- RbKCuCl4 (P21/m): r²SCAN+rVV10 calculated smallest direct gap 0.49 eV
- C₁₆H₂₀O (P1̄, no. 2): r²SCAN+rVV10 calculated smallest direct gap 4.41 eV